DFT results

Formula, Symmetry, Functional, Remark, Result
MgZn₅S₄Te₂, "Cm, No. 8", AM05, -, volume per atom 23.3 Å³ per atom
TiSi, "P4/mmm, No. 123", r²SCAN, -, volume per atom 15.2 Å³ per atom
Nb₂Os, "P3̄m1, No. 164", GGA-PBEsol, without LO-TO splitting, top zone-centre optical mode 253 cm-1
Cu₂SnSiO₆, "Pmm2, No. 25", v2-sregTM, not the ground state, conduction-band effective mass 1.46 m0